First-principles data

compound & symmetry & theory & computed bandgap energy [eV] \\
\hline
PbGeF6 & R-3 & DD-r2SCANH with spin-orbit coupling & 8.79 \\